When a Ga atom (with a share of the trapped electrons; neighbours O at 1.84, 1.92 and 1.99 Å; nearest metal Ga at 2.52 Å; 3.95 Å from the defect) at interstitial H (charge -1; as a hydroxyl; nearest metals Ga at 2.4 Å, Ga at 2.5 Å, Ga at 2.6 Å, Ga at 2.8 Å and Zn at 3.0 Å) in amorphous Ga-Zn-O with Ga:Zn = 2:1 is calculated with LAK on r2SCAN geometries (remark: such values missed their lab check; a learned potential made the glass; metals trap two of the electrons; includes a lasting rearrangement of the glass), the nuclear quadrupole coupling constant C_Q of ⁷¹Ga is -31.0 MHz and the EFG asymmetry parameter η is 0.70.